First-principles data

Task: estimate the HISS result for interstitial H in amorphous In-Ga-Zn-O with an In:Ga:Zn atomic ratio of 4:1:1 (remark: a learned potential made the glass; not checked against measurements).
Answer: standard deviation among sites of the lowest single-hop oxygen-to-oxygen proton hopping barrier, charge state +1 0.29 eV

Task: estimate the DD-PBE0 result for an O vacancy in amorphous In-Ga-Sn-Zn oxide (In:Ga:Sn:Zn = 2:1:1:2) (remark: a learned potential made the glass; not checked against measurements).
Answer: standard deviation across sites of the minimum activation energy for a single vacancy jump, in the +2 charge state 0.33 eV

Task: estimate the HSE06 (relaxed in HSE06) result for an O vacancy holding one H in amorphous In-Ga-Zn oxide (In:Ga:Zn = 4:2:3) (remark: a learned potential made the glass; not checked against measurements; in r2SCAN it would probably ionise first at some sites).
Answer: standard deviation of the minimum single-jump activation energy across sites (H hopping among metals, charge +1) 0.52 eV

Q: What does DD-PBE0 give for V_O in amorphous In-Sn-Zn-O (In:Sn:Zn = 4:1:1 at. ratio) (remark: a learned potential made the glass; not checked against measurements)?
A: The standard deviation across sites of the minimum activation energy for a single vacancy jump, in the +2 charge state is 0.35 eV.